Computed values

| Formula | System | Method | Bond length Hf-N [Å] | Height above the adsorbate-free surface's top heavy atom [Å] |
|---|---|---|---|---|
| β-Si3N4(0001) surface with 6.0 NH2 and 6.0 NH groups per nm² | Hf atom (in a molecule with no bond to the surface; bonded to 4 N) of intact adsorbed Hf(NEtMe)4, adsorbed at an areal density of 0.67/nm² | r²SCAN+rVV10 | 2.05 | 3.7 |